First-principles data

Q: What does r2SCAN give for oxygen vacancy point defect in non-crystalline InGaZnO4 (mean of O bonded to 2 Ga and 1 Zn) (remark: a learned potential made the glass; not checked against measurements)?
A: The energy offset from the mean O site, q = +2 is 0.08 eV.